Computed values

* tantalum niobium sulfide (TaNbS4) (space group C2/m): LDA (remark: doubtful: it includes the strain energy of another functional's geometry) energy of mixing from TaS2 and NbS2 in the P63/mmc structure -0.334 meV/atom